DFT results

At the r2SCAN+rVV10//rev-vdW-DF2 level, the surface step Ru(acac)2(CO)2* → Ru(acac)2(CO)* + CO* on a slab of Ru(10-15) carrying 10.6 preadsorbed B atoms per nm² (1.69 nm² cell, acac: acetylacetonate) (remark: the same calculation in rev-vdW-DF2 missed its lab check on clean surfaces' barriers; the surface itself rearranges; the search may have missed a lower arrangement of the layer; DFT didn't follow the whole path) shows an energy barrier for the surface reaction from the adsorbed initial state of 0.75 eV and an E_TS − E(gas-phase reactant) of -2.58 eV.